Computed values

BaNa2Pb2Se3Te (R3m) by r2SCAN+rVV10 → incompressibility 39 GPa